Relaxed structures from a DFT study of the aqueous cleavage of the In-O bond of In(OH)2(H2O)-OSi(OH)3 (a cluster model of a silicate of In) by HF with H3O⁺; 3 further explicit waters, its parts already together

They can include metastable forms and fragments. Learned potentials proposed many of the starting structures.

The reactants' complex (1 F, 17 H, 1 In, 11 O and 1 Si atoms, charge +1, singlet), relaxed in B3LYP-D4 in a continuum of water:
31
pbc="F F F"
O 1.679 1.401 -3.027
Si 0.573 1.355 -1.808
O 0.939 2.672 -0.863
O -0.906 1.506 -2.485
O 0.737 0.053 -0.883
In -0.305 -0.926 0.642
O -1.84 -1.646 -0.791
O 2.559 -1.877 -1.399
O -1.363 -2.155 2.195
F -2.933 0.592 -1.155
O -1.77 0.671 1.123
O 0.935 -0.031 2.26
O 0.185 2.472 1.744
O 1.01 -2.687 0.554
H 1.534 0.826 -3.793
H 0.852 3.553 -1.258
H -1.709 1.179 -1.987
H -2.395 -0.825 -1.03
H 3.456 -1.62 -1.136
H -2.114 -1.69 2.603
H -0.798 -2.443 2.933
H 1.886 -0.208 2.166
H -2.316 0.825 0.293
H -1.284 1.501 1.35
H 2.014 -1.05 -1.332
H -2.452 -2.299 -0.414
H 0.822 0.96 2.201
H 0.247 3.285 2.268
H 0.516 2.685 0.837
H 1.69 -2.554 -0.179
H 0.552 -3.526 0.373

The products' complex (1 F, 17 H, 1 In, 11 O and 1 Si atoms, charge +1, singlet), relaxed in B3LYP-D4 in a continuum of water:
31
pbc="F F F"
O 3.233 3.795 1.923
Si 2.299 2.602 1.311
O 3.053 1.172 1.38
O 1.949 3.108 -0.199
O 0.898 2.407 2.188
In 0.003 -0.534 -0.516
O -2.084 -0.326 -1.302
O -0.83 -3.946 -2.042
O -0.853 -2.476 0.243
F 0.479 1.309 -1.378
O 1.932 -0.841 0.212
O -0.742 0.359 1.383
O -3.299 1.039 0.688
O 0.31 -1.533 -2.508
H 3.575 3.708 2.825
H 2.615 0.36 0.943
H 1.382 2.48 -0.721
H -2.128 0.133 -2.157
H -0.301 -4.758 -2.103
H -0.892 -3.144 -0.49
H -0.321 -2.878 0.95
H -0.183 1.108 1.713
H 1.962 -1.628 0.778
H 0.322 3.183 2.286
H -1.674 -4.151 -2.476
H -2.654 0.193 -0.675
H -1.664 0.702 1.289
H -3.53 1.972 0.55
H -4.059 0.648 1.147
H 1.248 -1.605 -2.751
H -0.045 -2.46 -2.491

An intermediate (1 F, 17 H, 1 In, 11 O and 1 Si atoms, charge +1, singlet), relaxed in B3LYP-D4 in a continuum of water:
31
pbc="F F F"
O -0.638 -0.865 2.657
Si 0.693 -0.991 1.673
O 0.919 -2.526 1.169
O 2.05 -0.664 2.54
O 0.448 0.051 0.466
In -1.291 0.839 -0.484
O -2.355 0.781 1.493
O -0.63 2.942 -0.117
O -0.269 1.001 -2.468
F -3.026 1.538 -1.317
O 1.877 2.408 0.517
O -1.897 -1.252 -0.986
O 0.252 -2.74 -1.481
O 1.81 -0.521 -1.85
H -0.739 -1.449 3.424
H 0.663 -2.74 0.241
H 2.057 0.13 3.095
H -1.877 0.145 2.09
H -1.134 3.39 0.583
H -0.073 1.916 -2.727
H 0.603 0.518 -2.438
H 0.926 -2.118 -1.841
H 1.538 1.484 0.585
H -3.274 0.472 1.433
H 2.175 2.639 1.41
H -1.143 -1.852 -1.257
H -2.566 -1.309 -1.687
H 0.261 -3.53 -2.043
H 0.328 2.932 0.179
H 2.756 -0.332 -1.936
H 1.555 -0.299 -0.922

An intermediate (1 F, 17 H, 1 In, 11 O and 1 Si atoms, charge +1, singlet), relaxed in B3LYP-D4 in a continuum of water:
31
pbc="F F F"
O 2.205 0.731 -3.422
Si 1.481 -0.322 -2.406
O 0.137 -0.915 -3.095
O 2.627 -1.421 -2.062
O 0.989 0.403 -0.985
In -0.792 -0.05 0.388
O 0.168 0.977 1.918
O 0.121 -2.012 0.973
O -1.829 1.779 -0.406
F -1.64 -1.035 -1.23
O 2.759 -1.794 0.63
O -2.653 -0.596 1.523
O 2.61 0.892 1.019
O -4.244 1.476 0.791
H 1.651 1.368 -3.898
H -0.636 -1.05 -2.483
H 2.742 -1.682 -1.114
H -0.022 0.553 2.769
H 1.117 -2.011 0.876
H -1.388 2.606 -0.148
H -2.747 1.825 -0.032
H 1.719 0.707 -0.362
H 3.393 -2.354 1.106
H 1.761 1.012 1.549
H 2.926 -0.863 0.915
H -2.517 -0.652 2.484
H -3.348 0.099 1.378
H 3.17 1.667 1.174
H -0.202 -2.763 0.449
H -5.029 1.302 0.246
H -4.528 2.123 1.457
